With r2SCAN, we obtain for the Σ5 (310)[001] symmetric tilt CSL boundary in L1₂ Al3Sc with Sc substituted by Mn (substitutional at the most open Sc site, one solute per 1.06 nm²) (remark: not checked against measurements) a segregation energy relative to a substitutional site in bulk Al3Sc (negative = favorable segregation) of 0.26 eV.